DFT results

- CH3CH(CH3)OH adsorbed on the Al-terminated Al3Ti(110) surface: detailed balance with unit sticking on r²SCAN+rVV10//rev-vdW-DF2 (remark: the same calculation in rev-vdW-DF2 missed its lab check on binding energies) log₁₀ of the desorption rate coefficient in s⁻¹ at 200 °C 7.4, log₁₀ of the desorption rate coefficient in s⁻¹ at 300 °C 8.9, log₁₀ of the desorption rate coefficient in s⁻¹ at 400 °C 9.9